Zr3Ru (space group P4/mmm) was studied in DFT-r2SCAN (remark: metallic, and in good metals electrons carry most of the heat), where its B/G equals 2.08, its longitudinal sound velocity equals 5.10 km/s, its transverse speed of sound equals 2.76 km/s, its average sound velocity equals 3.08 km/s, its Debye temperature θD equals 337 K and its κ_min equals 0.80 W/m-K.

Ba7CuAu4 (space group Cm, no. 8) was studied in DFT-r2SCAN, where its occupation n_5p per Ba atom equals 6.0, its occupied Ba 5p band center relative to the Fermi level equals -14.43 eV, its occupation n_3d per Cu atom equals 9.9, its occupied Cu 3d band center relative to the Fermi level equals -2.92 eV, its occupation n_5d per Au atom equals 9.9 and its occupied Au 5d band center relative to the Fermi level equals -4.70 eV.

Tl2CrPaS4 (space group P2/m, no. 10) was studied in DFT-HSE06, where its calculated VBM–CBM gap equals 0.00 eV.

Within DFT-HSE06, In2Cr3F8 (space group P-1, no. 2) is found to have a calculated smallest direct band-gap energy Eg,dir of 2.79 eV.

Within DFT-r2SCAN, CaCuZn2 (space group Cmcm) is found to have a Vzz(Ca) of 1.88 ×10²¹ V/m², a η of the EFG at Ca of 0.56, a Ca quadrupolar coupling constant CQ (absolute value) of 1.85 MHz, a highest nuclear quadrupole resonance frequency of calcium of 0.384 MHz, a Vzz(Cu) of 4.26 ×10²¹ V/m² and a η of the EFG at Cu of 0.35.

La3MgPt8 (space group R3m, no. 160) was studied in DFT-r2SCAN, where its ratio of absorption cross-section to particle volume for a small sphere suspended in water at wavelengths of 400 to 700 nm equals 14 μm²/μm³ and its ratio of absorption cross-section to particle volume for a small sphere suspended in water at wavelengths of 700 to 1350 nm equals 4.9 μm²/μm³.

Within DFT-r2SCAN, Sc4C2SbSe (space group P-6m2, no. 187) is found to have a real part ε1 of the complex permittivity for 633 nm light of 8.4 and an imaginary dielectric function ε2(633 nm) of 11.

Within r2SCAN+U, Ba2FeAs2O6 (space group C2/m, no. 12) is found to have a μ_Fe of 3.44 μ_B.

Within DFT-r2SCAN, Mo3ReBe8 (space group P3m1, no. 156) is found to have an average Mo Bader charge of -0.41 e and an average Re Bader charge of -3.45 e.

Within r2SCAN+U, CaFeO(AsO4) (space group P212121, no. 19) is found to have a 44 component of the elastic stiffness tensor in Voigt notation of 48.6 GPa, a 55 component of the elastic stiffness tensor in Voigt notation of 46.4 GPa and a 66 component of the elastic stiffness tensor in Voigt notation of 39.9 GPa.

thallium selenate (space group Pnma, no. 62) was studied in DFT-r2SCAN, where its Vzz(Se) equals 1.12 ×10²¹ V/m² and its η of the EFG at Se equals 0.18.

Within DFT-r2SCAN, La3Fe2Sn4 (space group C2/m, no. 12) is found to have a DOS(EF) (with SOC) of 0.53 per eV per atom.